Relaxed structures from a DFT study of interstitial H in amorphous In-Sb oxide (In:Sb = 5:1)

They can include metastable forms and reference structures, such as a clean host or a free molecule. Learned potentials proposed many of the starting structures, and made any amorphous part.

A periodic cell (HIn50O100Sb10, charge +1), relaxed in r2SCAN:
161
Lattice="12.7472 0 0 0 12.7472 0 0 0 12.7472" pbc="T T T"
O 10.234 1.313 0.031
O 1.201 10.202 0.07
Sb 0.139 5.387 0.211
O 9.529 7.088 0.306
O 3.478 7.592 0.27
In 3.026 2.725 0.41
O 1.044 3.549 0.521
O 5.778 11.531 0.568
O 2.899 0.132 0.746
O 5.394 1.87 1.01
In 7.605 7.471 1
O 8.754 4.046 1.164
O 1.305 6.564 1.303
In 1.959 8.721 1.347
In 0.968 12.021 1.328
O 7.767 0.326 1.575
In 9.105 2.031 1.628
O 11.584 5.337 1.673
O 11.53 8.754 1.73
O 3.99 9.776 1.67
In 4.374 5.754 1.764
O 5.742 7.236 1.878
O 11.532 12.042 1.934
O 11.54 2.263 2.106
O 5.984 4.319 2.099
O 7.447 9.208 2.075
In 4.341 11.85 2.083
In 7.865 11.145 2.233
O 3.506 3.167 2.368
In 10.593 7.05 2.538
O 1.029 10.397 2.701
Sb 5.31 2.542 2.933
O 8.524 6.661 2.917
In 5.582 9.022 3.022
O 0.869 0.546 3.083
In 7.939 4.636 3.107
In 11.387 10.244 3.189
O 0.949 4.284 3.32
Sb 11.629 0.748 3.424
O 4.454 0.781 3.413
O 7.271 2.516 3.365
In 11.723 3.942 3.449
In 1.126 6.337 3.412
O 6.024 11.129 3.416
O 9.661 1.11 3.467
O 3.395 5.806 3.545
O 2.229 8.233 3.481
O 9.438 11.083 3.476
O 3.399 11.154 3.995
O 9.806 4.318 4.111
O 11.956 6.576 4.103
O 10.127 8.589 4.25
In 2.71 3.876 4.293
Sb 1.839 9.962 4.443
In 2.435 0.472 4.508
O 4.755 3.252 4.708
O 11.473 12.036 4.739
O 11.845 2.112 4.824
O 5.158 8.273 4.88
In 8.263 1.423 4.971
In 8.419 7.446 4.954
O 12.711 9.558 4.955
O 7.407 5.469 5.155
In 5.303 11.96 5.178
In 3.524 7.095 5.263
O 7.656 9.364 5.33
O 2.031 2.279 5.385
O 1.863 5.746 5.515
In 9.254 10.651 5.459
O 6.405 0.909 5.598
O 1.56 11.564 5.618
In 11.491 7.942 5.703
O 2.562 8.933 5.976
O 3.817 0.355 6.212
In 9.928 4.513 6.184
O 12.097 4.518 6.291
O 9.099 2.584 6.491
O 9.932 6.67 6.452
In 12.454 11.406 6.471
O 8.695 12.419 6.478
In 4.963 2.143 6.568
In 0.269 2.495 6.55
In 6.103 8.958 6.638
O 4.771 6.008 6.745
O 10.669 9.851 6.807
Sb 6.716 5.491 6.981
O 5.769 10.993 7.024
O 0.093 7.331 7.148
O 7.395 7.333 7.076
H 3.184 10.309 7.088
Sb 0.825 5.53 7.166
O 6.262 3.643 7.272
O 0.764 0.672 7.572
In 10.014 1.005 7.579
O 1.643 3.835 7.594
In 2.648 0.032 7.909
O 8.454 4.944 7.89
O 2.464 6.751 7.889
In 1.576 8.712 7.878
O 2.893 10.58 7.982
O 4.681 8.445 8.132
O 11.267 12.132 8.07
O 11.464 2.379 8.192
In 7.261 12.191 8.175
O 0.14 10.213 8.256
O 6.012 1.236 8.386
O 3.548 2.294 8.444
In 9.294 6.966 8.543
Sb 4.252 6.544 8.651
In 7.624 3.091 8.843
Sb 10.945 10.217 8.819
O 6.103 5.872 8.917
O 8.468 1.111 8.96
O 0.039 5.293 8.967
O 10.922 8.275 9.034
In 4.622 10.399 9.214
O 9.145 10.734 9.173
In 12.579 0.679 9.535
O 4.002 12.601 9.456
O 6.538 10.838 9.628
In 1.996 3.572 9.684
O 3.49 5.07 9.719
Sb 4.79 1.711 9.837
In 11.29 3.874 9.755
O 8.233 8.097 9.931
O 1.322 8.277 9.948
In 12.327 7.014 10.025
O 10.348 5.826 10.086
O 1.452 12.136 10.118
O 0.25 2.588 10.416
O 5.996 3.157 10.367
O 9.234 3.381 10.379
O 10.826 0.232 10.495
O 4.548 7.361 10.474
In 6.664 7.055 10.653
In 1.058 10.164 10.748
O 11.65 10.206 10.79
In 8.057 10.168 10.917
In 9.104 1.325 10.973
O 3.144 2.178 11.087
O 3.612 10.35 11.096
O 5.198 0.607 11.424
O 1.276 5.389 11.351
In 3.1 12.452 11.446
In 3.162 6.161 11.562
O 7.92 12.337 11.559
O 11.46 4.227 12.021
In 9.462 5.114 12.081
O 7.273 5.643 12.097
O 12.153 7.106 12.092
O 6.678 8.73 12.05
O 7.572 2.12 12.354
In 10.931 12.009 12.364
O 0.11 0.271 12.461
In 10.845 8.704 12.509
In 4.733 9.269 12.517
O 9.561 10.352 12.543
In 6.304 3.798 12.561
Sb 6.62 0.44 12.738
In 12.203 2.244 12.734
O 4.2 4.616 12.71

A periodic cell (HIn50O100Sb10, charge +1), relaxed in HSE06:
161
Lattice="12.7472 0 0 0 12.7472 0 0 0 12.7472" pbc="T T T"
O 10.228 1.276 0.015
O 1.172 10.155 0.071
Sb 0.108 5.416 0.227
O 9.464 7.034 0.269
O 3.478 7.583 0.275
In 2.988 2.85 0.377
O 1.004 3.573 0.521
O 5.769 11.554 0.593
O 2.871 0.006 0.751
O 5.438 1.868 1.016
In 7.614 7.498 1.025
O 8.762 3.995 1.181
O 1.241 6.612 1.323
In 0.925 11.983 1.323
In 1.984 8.72 1.358
O 7.785 0.311 1.567
In 9.129 1.989 1.624
O 11.568 5.349 1.689
O 4.016 9.751 1.673
In 4.414 5.758 1.782
O 11.405 8.746 1.784
O 5.759 7.245 1.874
O 7.421 9.253 2.046
O 11.522 12.024 1.989
O 11.538 2.236 2.096
O 5.989 4.306 2.1
In 4.316 11.833 2.082
O 3.513 3.142 2.341
In 7.831 11.176 2.327
In 10.589 7.02 2.632
O 1.046 10.363 2.688
Sb 5.313 2.527 2.92
O 8.516 6.654 2.932
In 5.583 9.02 3.028
O 0.862 0.519 3.075
In 7.962 4.614 3.107
In 11.338 10.246 3.224
O 0.943 4.307 3.322
Sb 11.636 0.728 3.424
O 4.46 0.774 3.398
O 7.256 2.518 3.392
In 11.732 3.903 3.424
In 1.127 6.348 3.421
O 5.999 11.119 3.441
O 9.67 1.117 3.477
O 3.397 5.8 3.534
O 2.236 8.233 3.5
O 9.401 11.071 3.556
O 3.383 11.156 3.991
O 9.843 4.366 4.11
O 11.987 6.61 4.142
In 2.708 3.868 4.261
O 10.109 8.555 4.293
Sb 1.829 9.965 4.437
In 2.426 0.475 4.491
O 4.738 3.225 4.686
O 11.874 2.116 4.791
O 11.463 12.055 4.756
O 5.143 8.269 4.873
O 12.698 9.574 4.939
In 8.279 1.428 4.985
In 8.417 7.426 4.991
O 7.418 5.454 5.17
In 5.281 11.974 5.177
O 2.007 2.282 5.339
In 3.514 7.1 5.258
O 7.651 9.342 5.347
O 1.873 5.757 5.518
In 9.214 10.648 5.532
O 6.425 0.892 5.599
O 1.555 11.572 5.596
In 11.492 7.956 5.728
O 2.55 8.95 5.972
O 3.814 0.387 6.201
In 9.947 4.513 6.186
O 12.107 4.524 6.314
In 12.457 11.412 6.446
In 0.273 2.502 6.536
O 9.164 2.572 6.463
O 9.939 6.664 6.487
O 8.693 12.428 6.525
In 4.999 2.142 6.552
In 6.085 8.951 6.63
O 4.779 6.019 6.749
O 10.655 9.842 6.813
Sb 6.716 5.491 6.984
O 5.766 10.989 6.989
O 0.103 7.327 7.147
O 7.376 7.323 7.064
H 3.192 10.298 7.094
Sb 0.835 5.536 7.162
O 6.268 3.645 7.277
O 0.811 0.708 7.591
In 10.011 1.017 7.645
O 1.653 3.845 7.559
In 2.678 0.028 7.901
O 8.442 4.942 7.892
O 2.478 6.768 7.887
In 1.573 8.715 7.87
O 2.919 10.585 7.985
O 11.29 12.144 8.043
O 4.701 8.443 8.148
In 7.226 12.225 8.146
O 11.477 2.4 8.185
O 0.143 10.208 8.174
O 5.971 1.222 8.376
O 3.551 2.293 8.475
Sb 4.256 6.546 8.648
In 9.327 6.965 8.558
Sb 10.976 10.241 8.798
In 7.611 3.147 8.886
O 6.091 5.861 8.911
O 8.423 1.169 8.963
O 0.087 5.308 8.97
O 10.932 8.31 9.086
In 4.633 10.389 9.224
O 9.183 10.745 9.161
In 12.626 0.698 9.522
O 3.996 12.602 9.471
In 2.042 3.539 9.619
O 6.553 10.842 9.579
O 3.458 5.092 9.716
Sb 4.79 1.695 9.849
In 11.33 3.879 9.755
O 8.207 8.069 9.902
O 1.296 8.315 9.934
In 12.338 7.016 10.028
O 10.385 5.814 10.055
O 1.471 12.143 10.154
O 10.831 0.372 10.426
O 0.299 2.611 10.39
O 5.985 3.139 10.367
O 9.244 3.408 10.401
O 4.555 7.335 10.469
In 6.667 7.019 10.661
O 11.699 10.38 10.688
In 1.062 10.179 10.761
In 8.067 10.144 10.851
In 9.077 1.35 10.974
O 3.171 2.195 11.114
O 3.662 10.338 11.107
O 5.213 0.601 11.426
O 1.257 5.457 11.404
In 3.135 12.427 11.467
In 3.156 6.172 11.559
O 7.926 12.324 11.559
O 11.457 4.231 12.033
O 6.679 8.705 12.034
In 9.439 5.066 12.068
O 7.264 5.57 12.054
O 12.104 7.116 12.088
In 10.935 11.993 12.2
O 7.562 2.099 12.339
O 9.619 10.312 12.41
O 0.062 0.257 12.474
In 4.749 9.24 12.528
In 6.299 3.765 12.578
In 10.781 8.633 12.575
Sb 6.632 0.421 12.741
In 12.181 2.234 12.741
O 4.201 4.648 12.723

A periodic cell (HIn50O100Sb10, charge -1), relaxed in r2SCAN:
161
Lattice="12.7472 0 0 0 12.7472 0 0 0 12.7472" pbc="T T T"
O 10.238 1.273 0.014
O 3.29 7.872 0.063
O 1.091 10.312 0.077
Sb 0.153 5.366 0.205
In 3.034 2.681 0.392
O 9.481 7.178 0.374
O 1.044 3.529 0.507
O 5.716 11.616 0.504
O 2.893 0.397 0.605
O 5.427 1.977 0.95
In 7.518 7.562 1.072
O 8.809 4.072 1.175
O 1.389 6.487 1.245
In 1.884 8.817 1.309
In 1.044 12.117 1.391
O 7.756 0.336 1.516
In 9.098 2.036 1.591
O 3.908 9.941 1.638
O 11.59 5.377 1.67
O 5.531 7.383 1.731
O 11.617 8.744 1.733
In 4.393 5.704 1.797
O 11.546 12.046 1.942
In 4.345 12.004 2.041
O 11.416 2.31 2.105
O 6.039 4.389 2.124
O 7.254 9.27 2.152
O 3.554 3.274 2.331
In 7.841 11.177 2.27
In 10.588 7.081 2.563
O 1.082 10.452 2.769
Sb 5.351 2.625 2.921
O 8.477 6.707 2.916
H 2.722 12.13 2.973
O 0.747 0.707 3.068
In 7.985 4.661 3.105
In 5.339 9.143 3.109
In 11.479 10.253 3.186
O 0.957 4.28 3.283
Sb 11.552 0.767 3.42
O 4.539 0.903 3.385
O 7.306 2.557 3.36
In 1.154 6.337 3.375
O 2.198 8.197 3.35
O 9.479 11.014 3.422
O 6.02 11.288 3.375
O 9.588 1.062 3.462
In 11.732 3.966 3.452
O 3.398 5.807 3.561
O 9.832 4.376 4.11
O 11.993 6.583 4.101
O 10.14 8.555 4.239
In 2.712 3.886 4.287
O 3.828 10.395 4.337
In 2.414 0.54 4.413
Sb 1.953 9.842 4.472
O 4.766 3.313 4.706
O 11.467 12.041 4.749
O 11.769 2.126 4.837
O 5.354 7.976 4.851
In 8.219 1.438 4.989
In 8.383 7.478 4.965
O 0.005 9.56 4.964
O 7.479 5.452 5.183
In 5.285 11.916 5.214
In 3.6 6.978 5.322
O 2.01 2.296 5.357
O 7.66 9.408 5.359
In 9.288 10.662 5.425
O 1.88 5.653 5.532
O 1.677 11.531 5.525
O 6.375 0.904 5.606
In 11.518 7.943 5.719
O 2.437 8.63 5.933
O 3.786 0.359 6.135
In 9.925 4.542 6.183
O 12.091 4.507 6.28
In 12.521 11.367 6.421
O 8.695 12.419 6.429
In 0.265 2.467 6.538
O 9.105 2.591 6.498
O 9.939 6.694 6.456
In 4.943 2.16 6.554
In 6.062 8.937 6.6
O 4.781 5.88 6.788
O 10.656 9.821 6.784
Sb 6.755 5.473 6.999
O 7.395 7.332 7.085
O 5.792 10.974 7.053
O 6.37 3.606 7.208
Sb 0.817 5.516 7.174
O 0.112 7.318 7.174
O 0.797 0.594 7.481
In 10.043 0.969 7.513
O 1.577 3.8 7.647
In 2.611 12.43 7.738
O 8.503 4.952 7.902
O 2.468 6.668 7.941
In 1.687 8.699 7.896
O 11.285 12.102 8.018
O 4.692 8.358 8.094
O 11.499 2.322 8.171
O 0.136 10.163 8.188
O 2.817 10.437 8.207
In 7.277 12.146 8.189
O 3.717 2.548 8.347
O 6.077 1.225 8.366
In 9.288 6.963 8.557
Sb 4.278 6.486 8.677
In 7.686 3.016 8.778
Sb 10.969 10.206 8.792
O 8.525 1.022 8.924
O 6.144 5.845 8.937
O 12.703 5.299 8.955
O 10.911 8.261 9.024
In 4.593 10.362 9.179
O 9.155 10.717 9.152
O 3.925 12.73 9.341
In 12.594 0.695 9.46
O 6.502 10.807 9.648
Sb 4.797 1.773 9.736
In 1.996 3.613 9.718
In 11.281 3.866 9.762
O 3.511 5.079 9.802
In 12.327 7.033 10.023
O 8.236 8.102 9.951
O 1.324 8.254 9.976
O 1.39 12.167 10.131
O 10.304 5.831 10.153
O 6.053 3.175 10.315
O 9.277 3.295 10.28
O 0.234 2.592 10.41
O 10.886 0.185 10.486
O 4.578 7.365 10.467
In 6.664 7.075 10.685
In 1.149 10.175 10.725
O 11.695 10.171 10.752
In 9.154 1.271 10.936
In 8.068 10.164 10.907
O 3.169 2.254 11.003
O 3.601 10.464 11.111
O 5.214 0.668 11.333
O 1.263 5.372 11.32
In 3.082 12.562 11.34
O 7.908 12.335 11.512
In 3.112 6.257 11.583
O 11.445 4.223 12.039
O 7.285 5.651 12.11
O 12.131 7.083 12.099
O 6.677 8.782 12.064
In 9.485 5.208 12.153
O 7.617 2.145 12.313
In 6.276 3.805 12.441
In 11.028 11.985 12.361
O 0.135 0.31 12.52
In 10.877 8.72 12.519
In 4.737 9.392 12.542
O 9.599 10.365 12.523
Sb 6.62 0.483 12.667
In 12.181 2.248 12.742
O 4.197 4.68 12.694

A periodic cell (HIn50O100Sb10, charge -1), relaxed in HSE06:
161
Lattice="12.7472 0 0 0 12.7472 0 0 0 12.7472" pbc="T T T"
O 10.219 1.219 0.013
In 12.147 2.225 0.021
O 3.329 7.835 0.073
O 1.131 10.293 0.074
Sb 0.13 5.38 0.223
O 9.362 7.071 0.304
In 2.989 2.672 0.401
O 1.012 3.526 0.501
O 5.662 11.645 0.503
O 2.848 0.412 0.584
O 5.449 1.968 0.96
In 7.517 7.581 1.113
O 8.83 4.01 1.198
O 1.327 6.532 1.264
In 1.945 8.811 1.307
In 0.987 12.088 1.383
O 7.749 0.307 1.521
In 9.104 1.983 1.599
O 3.937 9.919 1.623
O 11.588 5.377 1.697
In 4.432 5.683 1.823
O 5.563 7.357 1.772
O 11.443 8.717 1.8
In 4.318 11.994 2.044
O 11.535 12.025 2.018
O 11.411 2.272 2.102
O 7.22 9.324 2.101
O 6.048 4.367 2.15
O 3.563 3.255 2.326
In 7.824 11.203 2.381
In 10.589 7.016 2.693
O 1.087 10.417 2.743
Sb 5.355 2.611 2.922
O 8.475 6.702 2.936
H 2.701 12.123 2.938
O 0.744 0.688 3.057
In 8.011 4.639 3.098
In 5.331 9.146 3.11
In 11.435 10.245 3.221
O 0.956 4.298 3.294
Sb 11.556 0.742 3.43
O 4.533 0.897 3.371
O 7.296 2.55 3.388
In 11.746 3.916 3.425
In 1.16 6.345 3.379
O 2.209 8.197 3.356
O 5.991 11.282 3.398
O 9.594 1.063 3.48
O 9.45 10.994 3.518
O 3.401 5.801 3.559
O 9.883 4.459 4.103
O 12.044 6.63 4.157
In 2.714 3.886 4.276
O 10.117 8.511 4.304
O 3.8 10.406 4.314
In 2.413 0.547 4.39
Sb 1.938 9.846 4.452
O 4.755 3.284 4.7
O 11.799 2.138 4.801
O 11.448 12.076 4.792
O 5.313 8.006 4.854
O 12.731 9.59 4.941
In 8.229 1.44 5.01
In 8.386 7.462 5.013
O 7.498 5.438 5.198
In 5.258 11.912 5.223
O 1.988 2.297 5.316
In 3.582 6.989 5.319
O 7.649 9.395 5.369
O 1.89 5.666 5.539
In 9.251 10.662 5.514
O 1.679 11.543 5.482
O 6.384 0.881 5.59
In 11.526 7.969 5.757
O 2.415 8.648 5.92
O 3.781 0.375 6.128
In 9.945 4.548 6.183
O 12.099 4.521 6.307
In 12.549 11.416 6.399
In 4.975 2.151 6.545
In 0.265 2.486 6.519
O 9.169 2.586 6.464
O 9.959 6.688 6.513
O 8.686 12.431 6.496
In 6.051 8.929 6.598
O 4.791 5.906 6.787
O 10.616 9.791 6.811
Sb 6.754 5.474 7
O 5.788 10.966 7.035
O 7.379 7.322 7.064
O 6.377 3.609 7.219
Sb 0.827 5.53 7.174
O 0.121 7.323 7.186
O 0.832 0.616 7.477
In 10.033 0.993 7.593
O 1.59 3.815 7.602
In 2.634 12.437 7.734
O 8.492 4.953 7.908
O 2.485 6.698 7.939
In 1.687 8.722 7.886
O 11.299 12.123 7.986
O 4.716 8.364 8.118
O 0.134 10.165 8.077
O 11.513 2.353 8.161
O 2.834 10.452 8.205
In 7.255 12.18 8.177
O 6.041 1.204 8.336
O 3.727 2.537 8.355
In 9.345 6.966 8.582
Sb 4.282 6.495 8.673
In 7.681 3.101 8.831
Sb 11.001 10.243 8.763
O 8.475 1.115 8.946
O 6.132 5.836 8.923
O 0.013 5.32 8.961
O 10.927 8.319 9.126
O 9.194 10.752 9.148
In 4.606 10.36 9.172
O 3.93 12.729 9.346
In 12.647 0.727 9.437
In 2.077 3.555 9.632
O 6.516 10.82 9.613
Sb 4.806 1.748 9.73
In 11.343 3.873 9.767
O 3.485 5.093 9.786
O 8.202 8.073 9.908
In 12.358 7.036 10.043
O 1.294 8.318 9.959
O 10.356 5.819 10.121
O 1.427 12.204 10.149
O 6.045 3.152 10.297
O 9.294 3.359 10.349
O 10.884 0.387 10.407
O 0.311 2.622 10.356
O 4.587 7.325 10.468
O 11.771 10.429 10.615
In 6.672 7.029 10.693
In 1.164 10.217 10.732
In 8.075 10.128 10.836
In 9.116 1.32 10.957
O 3.22 2.262 11.008
O 3.644 10.463 11.106
O 5.245 0.663 11.32
O 1.24 5.448 11.371
In 3.129 12.555 11.352
O 7.923 12.316 11.529
In 3.127 6.224 11.593
O 7.261 5.524 12.019
O 6.676 8.748 12.045
O 11.449 4.211 12.055
In 9.431 5.095 12.095
O 12.081 7.091 12.109
In 11.026 11.954 12.138
O 7.592 2.121 12.309
In 6.219 3.751 12.425
O 9.668 10.297 12.363
O 0.066 0.28 12.522
In 4.752 9.37 12.529
In 10.753 8.586 12.611
Sb 6.627 0.455 12.671
O 4.188 4.67 12.722

A periodic cell (HIn50O100Sb10, charge +1), relaxed in r2SCAN:
161
Lattice="12.7472 0 0 0 12.7472 0 0 0 12.7472" pbc="T T T"
O 10.204 1.216 0.056
O 3.58 7.676 0.093
Sb 0.194 5.34 0.176
O 1.134 10.24 0.24
O 9.514 7.066 0.302
In 3.021 2.651 0.397
O 1.034 3.482 0.507
O 5.696 11.522 0.517
O 2.856 0.273 0.66
O 5.344 1.828 0.997
In 7.58 7.468 1.008
In 2.071 8.629 1.129
O 8.791 4.045 1.152
O 1.449 6.484 1.212
In 0.977 12.11 1.433
O 7.683 0.298 1.561
In 9.05 2.009 1.604
O 11.656 5.379 1.655
O 11.498 8.749 1.716
O 4.035 9.737 1.662
In 4.377 5.644 1.79
O 5.716 7.166 1.87
In 4.225 11.848 2.021
O 11.453 2.266 2.088
O 6.009 4.28 2.067
O 7.359 9.212 2.092
O 11.607 11.971 2.105
O 3.529 3.263 2.334
In 7.67 11.163 2.323
In 10.595 7.013 2.547
Sb 5.292 2.518 2.924
O 8.511 6.685 2.902
O 2.279 11.305 3.04
O 0.757 0.728 3.111
In 7.955 4.64 3.074
In 5.507 8.929 3.058
In 11.084 10.203 3.134
O 0.964 4.355 3.248
O 1.958 8.471 3.195
O 7.264 2.513 3.327
O 4.306 0.764 3.357
In 11.753 3.947 3.389
In 1.154 6.417 3.354
O 5.815 11.12 3.415
Sb 11.55 0.798 3.485
O 9.596 1.138 3.459
O 3.337 5.938 3.529
O 9.275 11.161 3.542
O 9.859 4.44 4.047
O 12.019 6.681 4.098
O 10.112 8.588 4.229
In 2.679 3.922 4.275
In 2.376 0.54 4.456
Sb 1.878 9.97 4.467
O 12.656 9.793 4.631
O 4.721 3.271 4.674
O 11.805 2.229 4.813
In 8.412 7.456 4.949
O 5.264 7.998 4.882
O 11.257 12.251 4.939
In 8.228 1.468 4.986
O 7.479 5.424 5.144
O 3.826 10.364 5.088
O 7.645 9.393 5.295
In 5.358 11.967 5.279
O 6.32 1.006 5.446
O 2.005 2.33 5.367
In 3.543 6.993 5.397
O 1.851 5.676 5.516
In 9.194 10.737 5.547
O 1.591 11.586 5.612
In 11.546 8.027 5.681
O 2.137 8.574 5.808
H 3.645 10.22 6.045
In 9.945 4.562 6.13
O 3.782 0.372 6.155
O 12.084 4.552 6.311
O 9.143 2.615 6.448
O 9.961 6.734 6.417
In 12.438 11.48 6.428
In 0.259 2.521 6.545
O 8.595 12.479 6.528
In 4.908 2.176 6.566
In 6.107 8.944 6.596
O 4.777 5.845 6.755
O 10.67 9.864 6.763
Sb 6.761 5.453 6.959
O 7.402 7.311 7.031
O 5.893 10.984 7.091
O 6.365 3.588 7.211
Sb 0.81 5.554 7.176
O 0.055 7.354 7.209
O 0.773 0.651 7.513
In 10.003 1.03 7.554
O 1.605 3.841 7.614
In 2.581 12.476 7.757
O 8.512 4.952 7.872
O 2.486 6.741 7.873
In 1.653 8.754 7.895
O 2.937 10.434 7.922
O 4.688 8.359 8.022
O 0.129 10.224 8.137
O 11.24 12.149 8.065
O 11.477 2.377 8.184
O 6.033 1.185 8.342
In 7.294 12.156 8.325
O 3.669 2.485 8.385
In 9.317 6.976 8.509
Sb 4.29 6.49 8.624
Sb 10.972 10.253 8.793
In 7.652 3.112 8.85
O 6.153 5.825 8.892
O 8.489 1.144 8.982
O 0.051 5.312 8.989
O 10.894 8.329 9.072
In 4.572 10.373 9.147
O 9.14 10.752 9.154
O 3.918 12.663 9.356
In 12.593 0.713 9.469
Sb 4.794 1.72 9.75
In 2.011 3.582 9.681
O 3.524 5.06 9.715
O 6.455 10.797 9.741
In 11.312 3.886 9.75
O 8.221 8.095 9.88
In 12.328 7.055 9.99
O 1.309 8.32 9.972
O 10.363 5.849 10.077
O 1.389 12.133 10.131
O 6.034 3.13 10.345
O 0.258 2.586 10.409
O 9.251 3.404 10.408
O 4.59 7.361 10.397
O 10.852 0.315 10.472
In 6.678 7.04 10.633
O 11.705 10.276 10.749
In 1.122 10.184 10.84
In 8.071 10.115 10.898
In 9.106 1.34 10.991
O 3.156 2.18 11.028
O 3.548 10.408 11.11
O 5.2 0.6 11.344
O 1.339 5.33 11.331
In 3.069 12.547 11.357
In 3.214 6.15 11.532
O 7.911 12.328 11.533
O 11.471 4.216 12.02
In 9.46 5.102 12.063
O 7.274 5.628 12.073
O 12.218 7.099 12.076
O 6.726 8.71 12.052
In 10.958 11.95 12.238
O 7.559 2.112 12.38
O 0.066 0.227 12.53
In 6.283 3.795 12.508
In 10.847 8.638 12.493
In 4.828 9.414 12.48
O 9.604 10.304 12.471
Sb 6.586 0.422 12.692
In 12.156 2.209 12.734
O 4.21 4.592 12.683

A periodic cell (HIn50O100Sb10, charge +1), relaxed in HSE06:
161
Lattice="12.7472 0 0 0 12.7472 0 0 0 12.7472" pbc="T T T"
In 12.118 2.191 0.011
O 3.521 7.738 0.022
O 10.178 1.18 0.051
Sb 0.181 5.345 0.186
O 1.12 10.236 0.239
O 9.422 6.998 0.261
In 2.983 2.656 0.401
O 1.004 3.472 0.507
O 5.651 11.545 0.511
O 2.826 0.284 0.65
O 5.362 1.815 1.012
In 7.56 7.477 1.036
In 2.069 8.641 1.132
O 8.829 3.99 1.188
O 1.405 6.509 1.224
In 0.941 12.107 1.438
O 7.685 0.258 1.555
In 9.05 1.956 1.613
O 11.651 5.379 1.665
O 4.04 9.739 1.656
In 4.415 5.593 1.835
O 5.677 7.177 1.833
O 11.381 8.702 1.755
In 4.201 11.85 2.016
O 11.447 2.227 2.094
O 6.031 4.257 2.08
O 7.317 9.237 2.074
O 11.626 11.944 2.213
O 3.546 3.262 2.325
In 7.657 11.168 2.403
In 10.593 6.956 2.652
Sb 5.298 2.503 2.92
O 8.495 6.677 2.912
In 5.478 8.932 3.048
O 2.256 11.293 3.014
O 0.757 0.731 3.117
In 7.988 4.613 3.077
O 1.938 8.487 3.19
In 11.061 10.169 3.165
O 4.295 0.763 3.344
O 7.255 2.496 3.346
O 0.967 4.37 3.26
In 11.77 3.908 3.358
In 1.164 6.421 3.353
O 5.797 11.125 3.422
Sb 11.556 0.781 3.512
O 9.601 1.13 3.476
O 3.342 5.934 3.536
O 9.268 11.13 3.599
O 9.912 4.515 4.044
O 12.066 6.72 4.134
In 2.679 3.921 4.273
O 10.11 8.544 4.261
In 2.374 0.557 4.447
Sb 1.862 9.983 4.454
O 12.649 9.813 4.637
O 4.711 3.239 4.664
O 11.826 2.246 4.793
O 5.229 8.031 4.876
In 8.238 1.463 5.004
In 8.415 7.439 4.982
O 3.803 10.387 5.049
O 11.242 12.312 5.006
O 7.487 5.412 5.153
O 1.987 2.337 5.347
O 7.655 9.374 5.314
In 5.342 11.968 5.28
O 6.335 0.984 5.448
In 3.536 6.997 5.408
O 1.868 5.68 5.529
In 9.167 10.74 5.603
O 1.594 11.605 5.582
In 11.547 8.034 5.713
O 2.155 8.605 5.8
H 3.645 10.201 5.995
O 3.784 0.39 6.147
In 9.973 4.559 6.132
O 12.097 4.566 6.341
O 9.193 2.609 6.42
O 9.969 6.724 6.448
In 12.457 11.517 6.42
In 0.261 2.536 6.541
In 4.942 2.168 6.565
In 6.106 8.934 6.593
O 8.598 12.489 6.565
O 4.797 5.87 6.759
O 10.638 9.85 6.768
Sb 6.768 5.45 6.961
O 7.391 7.298 7.016
O 5.9 10.976 7.061
O 6.378 3.589 7.217
Sb 0.826 5.564 7.18
O 0.079 7.355 7.2
O 0.805 0.663 7.517
In 10.006 1.044 7.6
O 1.612 3.853 7.598
In 2.604 12.475 7.742
O 8.51 4.948 7.87
O 2.515 6.767 7.866
In 1.655 8.769 7.885
O 2.943 10.443 7.942
O 0.119 10.213 8.041
O 4.724 8.365 8.05
O 11.254 12.16 8.058
O 11.488 2.398 8.172
O 6.014 1.165 8.333
In 7.281 12.174 8.309
O 3.699 2.499 8.389
In 9.351 6.963 8.526
Sb 4.305 6.498 8.627
Sb 10.99 10.268 8.758
In 7.655 3.158 8.877
O 6.154 5.814 8.883
O 8.463 1.189 8.986
O 0.096 5.341 8.994
O 10.902 8.355 9.104
O 9.164 10.761 9.138
In 4.579 10.37 9.151
O 3.91 12.68 9.356
In 12.631 0.733 9.457
In 2.062 3.562 9.637
Sb 4.801 1.71 9.745
O 3.504 5.086 9.712
O 6.47 10.798 9.701
In 11.359 3.892 9.754
O 8.207 8.059 9.861
In 12.337 7.066 9.995
O 1.273 8.373 9.954
O 10.398 5.831 10.052
O 1.405 12.16 10.17
O 6.032 3.114 10.334
O 10.862 0.468 10.433
O 0.312 2.612 10.362
O 9.257 3.424 10.427
O 4.616 7.324 10.402
In 6.69 7 10.648
O 11.753 10.44 10.618
In 8.076 10.075 10.835
In 1.123 10.213 10.849
In 9.074 1.369 10.999
O 3.193 2.195 11.036
O 3.583 10.425 11.105
O 5.219 0.604 11.335
O 1.336 5.365 11.375
In 3.103 12.548 11.363
In 3.222 6.145 11.544
O 7.915 12.32 11.537
O 11.472 4.203 12.032
O 7.257 5.547 12.039
O 6.721 8.696 12.038
In 9.437 5.039 12.067
O 12.172 7.088 12.075
In 10.944 11.942 12.076
O 9.662 10.251 12.338
O 7.536 2.097 12.387
In 6.241 3.757 12.489
In 4.831 9.407 12.478
O -0.001 0.208 12.557
In 10.764 8.536 12.554
Sb 6.589 0.399 12.693
O 4.203 4.599 12.709
